Simulation summary

Formula	Symmetry	System	Functional	Remark	Defect formation energy at mid-gap [eV]
orthorhombic GeMg2O4	No. 62	O self-interstitial, optimal growth conditions for forming the defect	r2SCAN with HSE06 band edges	-	2.87
Ca2GeSiN4	I-4	C on N's site, in equilibrium with the phases into which the crystal would decompose	r2SCAN with HSE06 band edges	-	3.28
MgSnN2	I-42d	interstitial N, in equilibrium with the phases into which the crystal would decompose	r2SCAN with HSE06 band edges	-	3.08
roterbärite (BiCuPdSe3)	-	N substituting for Se, Wyck. 4a, frac. coords. 0.23 0.63 0.91, most defect-favoring growth limit	r2SCAN with HSE06 band edges	-	3.37
rhombohedral As4Ga4SZn	No. 160	H in an interstitial position, optimal growth conditions for forming the defect	r2SCAN with HSE06 band edges	-	1.98
Ba2ZnSi2O7	C2/c	Zn on Ba's site, in the growth that favours it most	r2SCAN with HSE06 band edges	-	1.79
monoclinic Li3O4Sb	No. 13	F substituting for O, 4g position, fractional coordinates 0.26, 0.14, 0.02, growth environment where the defect forms most readily	r2SCAN with HSE06 band edges	-	0.25
orthorhombic B4MoY	No. 55	Al substituting for B, 4h site at (0.21, 0.81, 0.5), under the most favorable growth conditions for the defect	r2SCAN with HSE06 band edges	-	2.28
monoclinic Ag2CdSe2SiTe2	No. 5	N substituting for Se, optimal growth conditions for forming the defect	r2SCAN+rVV10 with HSE06 band edges	-	2.96
wolframite InO4Ta	No. 13	N substituting for O, 4g position, fractional coordinates 0.29, 0.4, 0.06, growth environment where the defect forms most readily	r2SCAN with HSE06 band edges	-	2.22
tetragonal CuGaMg2S4	No. 121	Li substituting for Mg, optimal growth conditions for forming the defect	r2SCAN with HSE06 band edges	further charges may be stable	0.00
orthorhombic CaGa2Se4	No. 70	F substituting for Se, 32h site at (0.0, 0.09, 0.25), under the most favorable growth conditions for the defect	r2SCAN with HSE06 band edges	-	1.83